Computed values

r2SCAN+U gives GeWO4 (space group C2/m) an E_form of -1.95 eV atom⁻¹.